According to G0W0 from PBEsol, CoPt₂ in I4₁/amd has a lifetime of electrons at 2 eV by G0W0 from PBEsol of 2.6 fs, an inelastic mean free path of electrons at 2 eV by G0W0 from PBEsol of 2.5 nm, an inelastic mean free path of electrons at 5 eV by G0W0 from PBEsol of 1.8 nm, a lifetime of holes at 2 eV by G0W0 from PBEsol of 2.3 fs, an inelastic mean free path of holes at 2 eV by G0W0 from PBEsol of 0.6 nm and a ratio of majority to minority electrons' paths at 2 eV by G0W0 from PBEsol of 4.7.
At the G0W0 from PBEsol level, Ni3Bi2S2 in C2/m (start: PBEsol) shows a lifetime of electrons at 2 eV by G0W0 from PBEsol of 5.1 fs, an inelastic mean free path of electrons at 2 eV by G0W0 from PBEsol of 1.6 nm, a lifetime of holes at 2 eV by G0W0 from PBEsol of 5.5 fs, an inelastic mean free path of holes at 2 eV by G0W0 from PBEsol of 0.4 nm and an inelastic mean free path of electrons at 5 eV by G0W0 from PBEsol of 1.8 nm.
At the G0W0 from PBEsol level, SrRu₂ in Fd3̄m (start: PBEsol) shows a lifetime of electrons at 2 eV by G0W0 from PBEsol of 3.5 fs, an inelastic mean free path of electrons at 2 eV by G0W0 from PBEsol of 1.3 nm, a lifetime of holes at 2 eV by G0W0 from PBEsol of 1.8 fs, an inelastic mean free path of holes at 2 eV by G0W0 from PBEsol of 0.5 nm and an inelastic mean free path of electrons at 5 eV by G0W0 from PBEsol of 0.7 nm.
At the G0W0 from PBEsol level, D019 Fe₃Sn shows a lifetime of electrons at 2 eV by G0W0 from PBEsol of 2.5 fs, an inelastic mean free path of electrons at 2 eV by G0W0 from PBEsol of 0.9 nm, an inelastic mean free path of electrons at 5 eV by G0W0 from PBEsol of 1.0 nm, a lifetime of holes at 2 eV by G0W0 from PBEsol of 3.3 fs, an inelastic mean free path of holes at 2 eV by G0W0 from PBEsol of 0.4 nm and a ratio of majority to minority electrons' paths at 2 eV by G0W0 from PBEsol of 11.4.
At the G0W0 from PBEsol level, Co2FeAl in Fm-3m shows a lifetime of electrons at 2 eV by G0W0 from PBEsol of 4.4 fs, an inelastic mean free path of electrons at 2 eV by G0W0 from PBEsol of 3.9 nm, an inelastic mean free path of electrons at 5 eV by G0W0 from PBEsol of 1.1 nm, a lifetime of holes at 2 eV by G0W0 from PBEsol of 5.5 fs, an inelastic mean free path of holes at 2 eV by G0W0 from PBEsol of 0.8 nm and a ratio of majority to minority electrons' paths at 2 eV by G0W0 from PBEsol of 4.7.
According to G0W0 from PBEsol, TaMo₂Be₂ in P4/mbm (start: PBEsol) has a lifetime of electrons at 2 eV by G0W0 from PBEsol of 11.1 fs, an inelastic mean free path of electrons at 2 eV by G0W0 from PBEsol of 3.7 nm, a lifetime of holes at 2 eV by G0W0 from PBEsol of 5.7 fs, an inelastic mean free path of holes at 2 eV by G0W0 from PBEsol of 1.2 nm and an inelastic mean free path of electrons at 5 eV by G0W0 from PBEsol of 0.9 nm.
According to G0W0 from PBEsol, HfZrPt6 in P63/mmc (start: PBEsol) has a lifetime of electrons at 2 eV by G0W0 from PBEsol of 17.3 fs, an inelastic mean free path of electrons at 2 eV by G0W0 from PBEsol of 3.8 nm, a lifetime of holes at 2 eV by G0W0 from PBEsol of 12.4 fs, an inelastic mean free path of holes at 2 eV by G0W0 from PBEsol of 3.3 nm and an inelastic mean free path of electrons at 5 eV by G0W0 from PBEsol of 0.9 nm.
At the G0W0 from PBEsol level, Sc3TlN in Pm-3m (start: PBEsol) shows a lifetime of electrons at 2 eV by G0W0 from PBEsol of 3.0 fs, an inelastic mean free path of electrons at 2 eV by G0W0 from PBEsol of 0.8 nm, a lifetime of holes at 2 eV by G0W0 from PBEsol of 5.8 fs, an inelastic mean free path of holes at 2 eV by G0W0 from PBEsol of 1.9 nm and an inelastic mean free path of electrons at 5 eV by G0W0 from PBEsol of 0.3 nm.
According to G0W0 from PBEsol, Pt3Cd2 in I4/mmm (start: PBEsol) has a lifetime of electrons at 2 eV by G0W0 from PBEsol of 9.7 fs, an inelastic mean free path of electrons at 2 eV by G0W0 from PBEsol of 10.6 nm, a lifetime of holes at 2 eV by G0W0 from PBEsol of 4.0 fs, an inelastic mean free path of holes at 2 eV by G0W0 from PBEsol of 1.1 nm and an inelastic mean free path of electrons at 5 eV by G0W0 from PBEsol of 3.2 nm.
At the G0W0 from PBEsol level, Nb3Mo2 in P-3m1 (start: PBEsol) shows a lifetime of electrons at 2 eV by G0W0 from PBEsol of 4.8 fs, an inelastic mean free path of electrons at 2 eV by G0W0 from PBEsol of 2.3 nm, a lifetime of holes at 2 eV by G0W0 from PBEsol of 3.7 fs, an inelastic mean free path of holes at 2 eV by G0W0 from PBEsol of 1.3 nm and an inelastic mean free path of electrons at 5 eV by G0W0 from PBEsol of 0.7 nm.
At the G0W0 from PBEsol level, Ba₂Ni₃N₂ in Aea2 (start: PBEsol) shows a lifetime of electrons at 2 eV by G0W0 from PBEsol of 3.25 fs, an inelastic mean free path of electrons at 2 eV by G0W0 from PBEsol of 0.9 nm, a lifetime of holes at 2 eV by G0W0 from PBEsol of 2.0 fs, an inelastic mean free path of holes at 2 eV by G0W0 from PBEsol of 0.1 nm and an inelastic mean free path of electrons at 5 eV by G0W0 from PBEsol of 0.4 nm.
According to G0W0 from PBEsol, MnNi₅ in C2/m (start: PBEsol) has a lifetime of electrons at 2 eV by G0W0 from PBEsol of 3.7 fs, an inelastic mean free path of electrons at 2 eV by G0W0 from PBEsol of 1.6 nm, a lifetime of holes at 2 eV by G0W0 from PBEsol of 1.5 fs, an inelastic mean free path of holes at 2 eV by G0W0 from PBEsol of 0.3 nm, an inelastic mean free path of electrons at 5 eV by G0W0 from PBEsol of 1.5 nm and a ratio of majority to minority electrons' paths at 2 eV by G0W0 from PBEsol of 12.3.
At the G0W0 from PBEsol level, Sc₃Se₂S₂ in C2/m (start: PBEsol) shows a lifetime of electrons at 2 eV by G0W0 from PBEsol of 2.3 fs, an inelastic mean free path of electrons at 2 eV by G0W0 from PBEsol of 0.4 nm, a lifetime of holes at 2 eV by G0W0 from PBEsol of 15.4 fs, an inelastic mean free path of holes at 2 eV by G0W0 from PBEsol of 4.4 nm and an inelastic mean free path of electrons at 5 eV by G0W0 from PBEsol of 0.83 nm.
At the G0W0 from PBEsol level, Fe₂Ir in Cmcm shows a lifetime of electrons at 2 eV by G0W0 from PBEsol of 2.5 fs, an inelastic mean free path of electrons at 2 eV by G0W0 from PBEsol of 1.1 nm, an inelastic mean free path of electrons at 5 eV by G0W0 from PBEsol of 1.2 nm, a lifetime of holes at 2 eV by G0W0 from PBEsol of 3.7 fs, an inelastic mean free path of holes at 2 eV by G0W0 from PBEsol of 0.7 nm and a ratio of majority to minority electrons' paths at 2 eV by G0W0 from PBEsol of 10.9.